## BaRhIrSn2(100) slab (P4/nmm), 9.2 Å thick film
GGA-PBEsol results
work function Φ: 3.7 eV

## CuSnSbSe3(010) slab (P2_1/m), 6.0 Å thick film
r2SCAN meta-GGA results
EA: 4.2 eV

## Hf2VPd9 (P4/mmm), neutral vanadium antisite on the Pd site (site 1 of 4), 24-atom cell, chemical potentials of the pure elements
GGA-PBEsol results
formation enthalpy: 0.9 eV

## Sr2CaPbSe4 (P2/m)
r2SCAN meta-GGA results
V/N: 30 Å3/atom

## Hf4MoGe3(101) slab (I4/mcm), 11.7 Å thick film
PET-OMAD-S (machine-learned potential) results
specific surface energy: 1.9 J/m2

## Ba3CaRu2O9 (P6_3/mmc), neutral Ni_i defect, 30-atom cell, chemical potentials of the pure elements
GAM results
remark: not the ground state; doubtful: it includes the strain energy of another functional's geometry
formation enthalpy: 2.7 eV

## MnCo7 (P4/mmm), neutral Co vacancy (site 4 of 4), 32-atom cell, Co-rich
GGA-PBEsol results
formation enthalpy: 2.0 eV

## SnSe (tin selenide), Sb_Sn defect in a sheet, 1 out of 18
GGA-PBEsol results
work function Φ: 3.3 eV

## Ru6IrAg (P4/mmm), neutral O_i defect, 32-atom simulation cell
r2SCAN+rVV10 results
density of electronic states g(E) within roughly 0.4 eV on either side of the Fermi level: 1.041 states/eV per atom

## InAl5Sb6 (P3m1), neutral V_Al defect (site 1 of 5), 48-atom simulation cell
r2SCAN meta-GGA results
average displacement of first-nearest-neighbor atoms away from the defect site: -0.159 Å
maximum host-atom displacement: 0.181 Å

## SrBi2O6 (P-31m), Mg_Bi defect, 1 out of 6
WC results
net magnetic moment of the simulation cell (spin only): 3 μ_B
largest single-site spin moment (m_max): 0.424 μ_B

## ScHfIrCo(110) slab (F-43m), 9.0 Å thick film
PBEsol+DMFT results
highest long-lived on-site d-electron moment in the paramagnetic (PM) phase: 0.403 μ_B
largest instantaneous d-shell magnetic moment: 1.503 μ_B
quasiparticle mass enhancement factor m*/mb: 1.424

## Mn4NiAuN2 (P-6m2)
GGA-PBEsol results
calculated VBM–CBM gap: 0.0 eV

## SrMgZn2 (R-3m)
GGA-PBEsol results
remark: without LO-TO splitting
top zone-centre optical mode: 281 1/cm

## Cr5Ir (P4/mmm), neutral V_Cr defect (13-fold site), 24-atom cell, Cr-rich growth conditions
SCAN+rVV10 results
remark: doubtful: it includes the strain energy of another functional's geometry
formation enthalpy: 1.1 eV

## Se2Cl (C2/m), Sb substituting for Se (3-fold site), 1 in 24
r2SCAN+D3(BJ) results
energy of substitution: -0.6 eV